Q: What does r2SCAN+rVV10 give for RbF·2H₂O (Pmc2₁, #26)?
A: The exfoliation energy E_exf with the layer frozen at its bulk geometry is 102.8 meV Å⁻², the interlayer d-spacing of the bulk is 5.37 Å and the shortest interlayer contact distance d_min is 1.69 Å.

Q: What does r2SCAN+rVV10 give for PbGa2ZrCl8 (P2/m)?
A: The exfoliation energy E_exf with the layer frozen at its bulk geometry is 13.7 meV Å⁻², the interlayer d-spacing of the bulk is 4.79 Å and the shortest interlayer contact distance d_min is 3.14 Å.

Q: What does r2SCAN+rVV10 give for InNH₃F₃ (Aem2, #39)?
A: The exfoliation energy E_exf with the layer frozen at its bulk geometry is 188.3 meV Å⁻², the interlayer d-spacing of the bulk is 4.86 Å and the shortest interlayer contact distance d_min is 1.88 Å.

Q: What does r2SCAN+rVV10 give for AgSbP₂S₆ (P-1, #2)?
A: The exfoliation energy E_exf with the layer frozen at its bulk geometry is 19.7 meV Å⁻², the interlayer d-spacing of the bulk is 5.97 Å and the shortest interlayer contact distance d_min is 3.39 Å.

Task: estimate the r2SCAN+rVV10 result for C₄H₆Ag₂Mo₄N₆O₁₃ (P-1, #2).
Answer: exfoliation energy E_exf with the layer frozen at its bulk geometry 81.3 meV Å⁻², interlayer d-spacing of the bulk 9.14 Å and shortest interlayer contact distance d_min 1.64 Å

Q: What does r2SCAN+rVV10 give for CaAu2SiTe4 (I222)?
A: The exfoliation energy E_exf with the layer frozen at its bulk geometry is 25.4 meV Å⁻², the interlayer d-spacing of the bulk is 4.52 Å and the shortest interlayer contact distance d_min is 3.44 Å.

Task: estimate the r2SCAN+rVV10 result for C₃₄H₃₂N₄O₈Zn₂ (P-1, #2).
Answer: exfoliation energy E_exf with the layer frozen at its bulk geometry 22.0 meV Å⁻², interlayer d-spacing of the bulk 7.33 Å and shortest interlayer contact distance d_min 2.04 Å

Task: estimate the r2SCAN+rVV10 result for SnIn₂Se₃ (P2₁/m, #11).
Answer: exfoliation energy E_exf with the layer frozen at its bulk geometry 33.5 meV Å⁻², interlayer d-spacing of the bulk 6.51 Å and shortest interlayer contact distance d_min 3.43 Å